Computed values

formula & theory & remark & E$_m$ of the substitutional Si–Rh vacancy pair along [001] [eV] & E$_m$ of the substitutional Si–Rh vacancy pair along [1$\bar{2}$0] [eV] & barrier to silicon migration by an interstitial or interstitialcy mechanism along [001] [eV] & barrier to silicon migration by an interstitial or interstitialcy mechanism along [1$\bar{2}$0] [eV] \\
\hline
Si diffusion along the Σ5(210)[001] STGB in fcc Rh & DFT-r2SCAN & this method missed its lab check & 1.16 & 1.72 & 1.42 & 2.17 \\